First-principles data

transition-state theory on HSE06-D3(BJ)//r2SCAN+rVV10 gives the reaction O-H* + AlMe3 → O-AlMe2* + CH4 (AlMe3 = trimethylaluminium) on methylated amorphous SiO2 (a model of SiOCH), with 2.8 Si-CH3 and 1.4 OH per nm² (1.45 nm² cell, gas at 10 Pa) (remark: r2SCAN+rVV10 missed its lab check on sticking probabilities; one patch of a glass that a learned potential made; the slab may have a lower form) an Arrhenius activation energy for reaction from the adsorbed state (250 °C) of 0.30 eV, a decadic logarithm of the rate coefficient in s⁻¹ for reaction out of the adsorbed state at 250 °C of 9.9, a base-10 logarithm of the reverse rate coefficient in s⁻¹ at 250 °C of -4.1 and a log10 of the reaction probability at 250 °C of -0.1.